## Tl$_6$PbI$_8$ [Fm$\bar{3}$m, No. 225]
r²SCANh results
magnetic moment: 0.00 μB per atom

## Nb$_2$O$_2$(Se$_2$O$_5$)(SeO$_3$)$_2$ [Pc, No. 7]
r²SCAN+rVV10 results
magnetic moment: 0.00 μB per atom

## Sn2SeS [Pmc21]
r²SCAN+rVV10 results
magnetic moment: 0.00 μB per atom

## GeAs$_2$Te$_4$ [R3m, No. 160]
r²SCAN+D4 results
magnetic moment: 0.00 μB per atom

## NbPt$_8$ [I4/mmm, No. 139]
r2SCAN results
magnetic moment: 0.00 μB per atom

## Co$_3$NiSi$_8$ [Pm$\bar{3}$m, No. 221]
revTPSS results
magnetic moment: 0.00 μB per atom

## Sc$_8$C$_3$N [R$\bar{3}$m, No. 166]
r²SCAN+rVV10 results
magnetic moment: 0.00 μB per atom

## Mn$_2$GeI$_6$ [P$\bar{3}$1m, No. 162]
r²SCAN+U+rVV10 results
magnetic moment: 0.00 μB per atom

## FeRu [Pm$\bar{3}$m, No. 221]
r2SCAN results
magnetic moment: 0.00 μB per atom

## Sr$_3$CaRu$_2$O$_9$ [P2$_1$/c, No. 14]
r2SCAN results
magnetic moment: 0.00 μB per atom

## CdIn2SnO6 [R3]
r2SCAN results
magnetic moment: 0.00 μB per atom

## Mg$_2$Ni$_4$C [I4/mmm, No. 139]
r2SCAN results
magnetic moment: 0.00 μB per atom

## GaSnS3 [P-31m]
r²SCAN+rVV10 results
magnetic moment: 0.00 μB per atom

## Gd2Hf2O7 [Fd-3m]
HSE06 results
magnetic moment: 0.00 μB per atom

## Ba3Sn2 [R-3]
r2SCAN results
remark: the magnetic order is undecided
magnetic moment: 0.06 μB per atom

## Mg$_2$ZrIr$_3$ [Cmmm, No. 65]
r2SCAN results
magnetic moment: 0.00 μB per atom

## GaAl15Si8Se8 [C2]
r²SCANh results
magnetic moment: 0.00 μB per atom

## Ni$_3$GeTe$_2$ [P6$_3$/mmc, No. 194]
r²SCAN+rVV10 results
magnetic moment: 0.00 μB per atom

## Fe3Co4Al [Im-3m]
r2SCAN results
magnetic moment: 1.86 μB per atom

## RaMo(AsO4)2 [C2/m]
r²SCAN+U results
magnetic moment: 0.00 μB per atom

## Rh3Sn4 [Pnma]
r2SCAN results
magnetic moment: 0.00 μB per atom

## GdAl3 [P63/mmc]
r2SCAN results
magnetic moment: 0.00 μB per atom

## YHf7Pd16Sn8 [Fm-3m]
r2SCAN results
magnetic moment: 0.00 μB per atom

## Na3Mg2SbO6 [C2/m]
HSE06 results
magnetic moment: 0.00 μB per atom

## Ag$_{16}$Mg$_8$ScGa$_7$F$_{56}$ [C2/m, No. 12]
r2SCAN results
magnetic moment: 0.00 μB per atom

## Pt$_{15}$HgSi$_{24}$ [P3m1, No. 156]
r2SCAN results
magnetic moment: 0.00 μB per atom

## RbAg3Cd2 [Cmcm]
r2SCAN results
magnetic moment: 0.00 μB per atom

## Ti$_3$NbIr$_2$ [Cmmm, No. 65]
r2SCAN results
magnetic moment: 0.00 μB per atom

## 10H-silicon carbide [P3m1, No. 156]
r2SCAN results
magnetic moment: 0.00 μB per atom

## Mg$_2$PtSi [P6$_3$/mmc, No. 194]
r2SCAN results
magnetic moment: 0.00 μB per atom

## V$_{64}$MoSi$_{31}$C$_{32}$ [P$\bar{6}$m2, No. 187]
r2SCAN results
magnetic moment: 0.00 μB per atom

## Au2HfIn [Fm-3m]
LDA results
magnetic moment: 0.00 μB per atom